Simulation summary

Task: estimate the r²SCAN result for GaAlO3 (gallium aluminum oxide) (R3c, no. 161).
Answer: electronic permittivity by r2SCAN 3.52

Q: What does HSE06 give for Hg2Nb2O7 pyrochlore?
A: The theoretical band gap is 2.05 eV.
When it is measured, the band gap is 1.8 eV (n-type electrode).

Q: What does HSE06 give for In4S3 (Pnnm)?
A: The theoretical band gap is 1.02 eV.

Q: What does HSE06 give for beta-VTeO4?
A: The theoretical least direct gap is 3.54 eV.

Task: estimate the a learned potential, on slabs that it relaxed and DFT didn't result for LiSr2TiN3 (P4/nmm).
Answer: mean surface energy of the equilibrium shape, from slabs that a learned potential relaxed and DFT didn't 0.99 J/m², share of the equilibrium shape on its main form of face, from slabs that a learned potential relaxed and DFT didn't 38 %, flatness of the equilibrium shape, from slabs that a learned potential relaxed and DFT didn't 1.68, elongation of the equilibrium shape, from slabs that a learned potential relaxed and DFT didn't 1 and sphericity of the equilibrium shape, from slabs that a learned potential relaxed and DFT didn't 0.89

Task: estimate the r2SCAN+rVV10 result for the (10-13) facet of BaW3N6 (barium tungsten nitride) (P6_3/mcm, no. 193) (remark: perhaps lowered by a distortion).
Answer: surface energy 0.67 J/m2

Q: What does PBEsol give for the (10-11) facet of AlNbTe2 (aluminum niobium telluride) (P-3m1, no. 164)?
A: The work function is 4.03 eV.

Q: What does PBEsol give for a neutral vacancy on the O sublattice in TlCa2NbO6 (thallium calcium niobium oxide) (P2_1/c, no. 14) (O-rich chemical potentials)?
A: The formation energy is 2.52 eV.